Simulation summary

LaRhGe3 in I4mm, (100) face, slab thickness = 6.7 Å; PET-OMAD-S (machine-learned potential); specific surface energy: 0.96 J/m²